Formula, Symmetry, Case, Method, Remark, Result
Si2GeO6, C2, "+1% uniaxial strain along [010], other dimensions held", DFT (PBE), doubtful, hole mass (harmonic mean over directions) 3.597 m_e
Sr3ZrTi2O9, P4/mmm, -, rigid-ion Morse (force field), -, lowest optical phonon at the zone centre (negative if imaginary) 87.72 cm⁻¹
NbTaC2, "P3m1, #156", with the lattice vectors of TaNbN2, DFT (PBE), -, density of states within about 0.4 eV of the Fermi level 0.661 states/eV per atom
BAl3Sb4, "P-4m2, #115", -, PET-MAD-S 1.6 (machine-learned potential), -, shear modulus (Hill average) 35.35 GPa; Young's modulus (Hill average) 88.40 GPa; elastic constant C11 106.8 GPa; elastic constant C12 23.13 GPa; elastic constant C13 43.00 GPa; elastic constant C33 100.5 GPa
InScN2, "Amm2, #38", -, DFT (PBEsol), -, volume 11.9 Å³/atom
VReS2Se2, -, sheet, DFT-LDA, doubtful, ionization energy 5.74 eV
Ru2CoO4, "Fd-3m, #227", -, RPBE, doubtful, calculated band gap 0.00 eV
Pt2MoNb, "Pmm2, #25", -, MACE-MPA-0 (machine-learned potential), without LO-TO splitting, highest zone-center phonon frequency 172 cm-1